Simulation summary

According to r2SCAN+rVV10, the band of the rock of CH3 bonded to N (the highest in wavenumber of 3 such; 3 modes per cell) at the reacting site after the step O-SiMe3* + Sn(NMe2)4 → O-Sn(NMe2)3* + SiMe3(NMe2) (earlier: SiMe3(NMe2) binds at O-H and loses NMe2 as HNMe2) on hydroxylated α-cristobalite SiO2(101) (single silanols, 4.9 OH/nm²) (A_cell = 1.6 nm²) (remark: such values missed their lab check in r2SCAN+rVV10; the product may have lower forms) has an intensity-weighted mean harmonic frequency of 1257 cm^-1 and an ω_harm (D in place of H) of 1137 cm^-1.